CH3N(CH3)CH2C(CH3)O on the Al-terminated (100) surface of NiAl was studied in rev-vdW-DF2, where its shortest C-Al distance (adsorbate C, surface Al) equals 2.06 Å, its shortest O-Al distance (adsorbate O, surface Al) equals 1.79 Å, its shortest N-Al distance (adsorbate N, surface Al) equals 2.14 Å, its r(C–C) within the adsorbate equals 1.53 Å, its internal C-O bond length of the adsorbate equals 1.45 Å and its maximum C-N bond length within the adsorbate equals 1.51 Å. the protonolysis reaction ReCl5(g) + HI(g) → ReCl4I(g) + HCl(g) was studied in transition-state theory with Eckart tunneling on PW6B95-D3(BJ)//ωB97X-D3(BJ) (ωB97X-V for some structures) (remark: the same calculation in ωB97M-V missed its lab check on rates; strong spin-orbit coupling is left out), where its log10 of the high-pressure-limit rate constant (cm³ molecule⁻¹ s⁻¹) at 100 °C equals -15.3, its log10 of the high-pressure-limit rate constant (cm³ molecule⁻¹ s⁻¹) at 200 °C equals -14.9, its log10 of the high-pressure-limit rate constant (cm³ molecule⁻¹ s⁻¹) at 300 °C equals -14.5 and its log10 of the high-pressure-limit rate constant (cm³ molecule⁻¹ s⁻¹) at 400 °C equals -14.2. Within r²SCAN+rVV10, a surface Rh atom (bonded to 9 Rh, and to S of the adsorbate; 0.1 Å above the adsorbate-free surface's top heavy atom; one of 2 alike) beside reacted MeSH (split into CH3S (on Rh) and H (on Rh)) on adsorbate-free Rh (111) facet (adsorption density 1.01 nm⁻²) (remark: other products may be lower) is found to have a smallest bond length d(Rh–Rh) of 2.62 Å, a length of the longest rhodium–rhodium bond of 2.82 Å and a Rh–S bond length to the adsorbate of 2.22 Å. Within r²SCAN+rVV10, one He atom in amorphous In2O3 (at one cell's bottleneck, in a ring of 5 In and 5 O atoms, centred 1.41 Å from the nearest atom of the undisturbed glass, closest contact He to O 2.04 Å) (remark: a learned potential made the glass; bonds of the glass change) is found to have a hop length d over the migration barrier of 3.5 Å and a maximum net displacement of a glass atom in the jump over the barrier of 0.9 Å. (001)-oriented polar orthorhombic ZrO2 (space group Pca2_1) between short-circuited titanium-terminated TiN(111) electrodes (8 cation planes thick, rock-salt TiN strained to fit the film, abrupt single-domain model, polarization counted from cubic fluorite, with 1 O added for each outermost cation at its top interface, polarized toward the top interface) was studied in TASK on r²SCAN+rVV10 geometries (remark: not checked against measurements), where its electric field across the film thickness (negative when opposing the polarisation) equals 1.4 MV/cm. Within r2SCAN, an H atom (of a hydroxyl; nearest O at 0.977 and 1.93 Å; its O has In at 2.19 Å (which has 6 O), In at 2.26 Å (7 O), In at 2.26 Å (5 O)) at interstitial H (charge -1; as a hydroxyl; nearest metals In at 2.4 Å, Ga at 2.6 Å, In at 2.6 Å, In at 2.7 Å and In at 2.8 Å) in a-InGaO (In:Ga = 3:1) (remark: such values missed their lab check, which had only other elements; a learned potential made the glass; it may ionize in a larger cell; metals trap two of the electrons, and in HSE06 such forms are almost never as stable as charge +1) is found to have a quadrupolar coupling C_Q(²H) of 0.257 MHz and an EFG asymmetry parameter η of 0.04. Within HISS, oxygen vacancy with incorporated hydrogen near the interface between amorphous ZrO2 and the amorphous Al2O3 beneath it (d_int = 0.1 Å (in a-Al2O3, from interface #1)) (remark: one site in one model; not checked against measurements) is found to have a dissociation energy for release of a free H atom, defect charge q = -1 in both initial and final states of 3.18 eV and an energy gain on capture of a free H atom (positive if bound), Fermi level at the a-ZrO2 conduction band minimum of 3.15 eV. The O atom (of those within 4 Å) whose 1s level changes most at an O vacancy (charge 0) in amorphous InGaZnO4 of low density (5.53 g/cm³) was studied in LAK with a full core hole on r²SCAN geometries (remark: such values missed their lab check; a learned potential made the glass; some sites may ionize in a larger cell; some sites include a lasting rearrangement of the glass), where its O K-edge XAS center-of-mass shift vs. the same atom with no defect (avg. of the 4 sites with 1 O–In and 2 O–Ga bonds) equals 0.04 eV and its averaged shift in the mean absorption energy of the O K edge relative to the same atom without the defect, 7 sites bonded to 1 In, 1 Ga and 1 Zn equals 0.00 eV. Within ωB97M-V/SMD//B3LYP-D4, the aqueous oxidation of the Si-Si bond of SiH(OH)-Si on an edge of a ten-atom cage cut from silicon and capped with H, as on a (100) face (a cluster model of silicon) by H2SO5 (3 further explicit waters, etchant at 1 mol/L, its parts already together, multistep oxidation) (remark: this method missed its lab check) is found to have a ΔE_el(separated reactants → reactant complex) of -40.3 kJ/mol, an electronic energy of the first transition state (Si–O bond formation with 2 hydrogen transfers) with respect to the isolated reactants of 42.9 kJ/mol, an electronic energy ΔE of the addition intermediate referenced to the free reactants of 35.1 kJ/mol, a ZPE-uncorrected electronic energy of TS2 relative to separated reactants, Si-O forming, Si-Si and O-O breaking plus H transfer of 44.3 kJ/mol and an electronic energy of the product complex relative to the isolated reactants of -552.4 kJ/mol. Within r²SCAN + Kubo-Greenwood on PBEsol geometries, randomly placed Ti atoms on Mo sites in Mo in Im-3m (25.0 per 100 lattice sites, atoms at rest, averaged over directions) is found to have an electrical resistivity in the T → 0 limit of 22.2 μΩ·cm and a ρ_res/c (c = defect concentration) of 0.89 μΩ cm per % of sites. Within PBEsol on HSE06 geometries, Al on Zr's site next to a vacancy of O in HfZrO4 in Pc (polar orthorhombic phase, Hf and Zr in alternate (001) planes, charge 0, spin 1/2, on the O site with 2 Hf and 2 Zr at a mean 2.19 Å, about C1 symmetry, nucleus: O with 2 Hf at 2.11 to 2.19 Å and 2 Zr at 2.19 to 2.36 Å, 4.11 Å from the atom with the most spin) (remark: the sign means little, as η is near 1) is found to have an oxygen-17 quadrupole coupling constant (QCC) of 1.13 MHz. the protonolysis reaction RuF5 + CH3CH(CH3)OH → Ru(CH3CH(CH3)O)F4 + HF in the gas phase was studied in ωB97M-V//ωB97X-D3(BJ) (remark: this method missed its lab check on transition metals' reaction enthalpies), where its ΔH of reaction at 298 K equals -77.5 kJ/mol, its reaction Gibbs free energy (T = 100 °C, p = 1 bar) equals -67.1 kJ/mol, its reaction Gibbs free energy (T = 200 °C, p = 1 bar) equals -63.7 kJ/mol, its reaction Gibbs free energy (T = 300 °C, p = 1 bar) equals -60.5 kJ/mol and its reaction Gibbs free energy (T = 400 °C, p = 1 bar) equals -57.3 kJ/mol.